| compound | space group | system | theory | remark | result |
|---|---|---|---|---|---|
| monoclinic HfO2 | P21/c | Nb on Hf's site next to Sr on Hf's site, charge 0, spin 1/2, about C1 symmetry, nucleus: O with 2 Hf at 2.03 to 2.09 Å, 1 O at 2.08 Å and 1 Sr at 2.37 Å, with the most spin | r²SCAN on HSE06 geometries | this charge is never the stable one; in a test radical the isotropic part was over 25% off the all-electron value | ¹⁷O Fermi contact term -81.7 MHz; ¹⁷O anisotropic hfi parameter (A∥ − a)/2 -84.9 MHz |
| monoclinic zirconia | - | substitutional cobalt on the zirconium site, charge -1, spin 2, about C1 symmetry, nucleus: O with 1 Co at 2.11 Å and 3 Zr at 2.15 to 2.27 Å, 2.11 Å from the atom with the most spin | DD-PBE0 on HSE06 geometries | - | ¹⁷O Fermi contact term -10.8 MHz; ¹⁷O anisotropic hfi parameter (A∥ − a)/2 -3.89 MHz; eQV_zz/h at the ¹⁷O nucleus -1.59 MHz; atomic spin population (Voronoi partitioning) 0.104 electrons |
| corundum (alumina) | - | complex formed by substitutional gallium on the aluminum site and substitutional nitrogen on the oxygen site, charge 0, spin 1/2, about C1 symmetry, nucleus: O with 4 Al at 1.87 to 2.02 Å, 2.66 Å from the atom with the most spin | r²SCAN on HSE06 geometries | in a test radical the isotropic part was over 25% off the all-electron value | ¹⁷O Fermi contact term -17.6 MHz; ¹⁷O anisotropic hfi parameter (A∥ − a)/2 -8.31 MHz |
| ordered Hf0.5Zr0.5O2 | Pc, No. 7 | complex formed by substitutional tungsten on the hafnium site and a hydrogen interstitial, polar orthorhombic phase, Hf and Zr in alternate (001) planes, charge 0, spin 1/2, about C1 symmetry, nucleus: O with 1 Hf at 2.10 Å, 1 H at 2.11 Å, 2 Zr at 2.15 to 2.26 Å and 1 W at 2.22 Å, 2.22 Å from the atom with the most spin | PBEsol on HSE06 geometries | - | ¹⁷O Fermi contact term 3.76 MHz; ¹⁷O anisotropic hfi parameter (A∥ − a)/2 -2.06 MHz; eQV_zz/h at the ¹⁷O nucleus -3.43 MHz; atomic spin population (Voronoi partitioning) 0.018 electrons |